Formula  Theory  Shortest interfacial C–Rh bond, adsorbate C to surface Rh [Å]  r$_{max}$(C–C), adsorbate-internal bonds [Å]
C$_{6}$H$_{6}$_ads on rhodium (211)  rev-vdW-DF2  2.16  1.46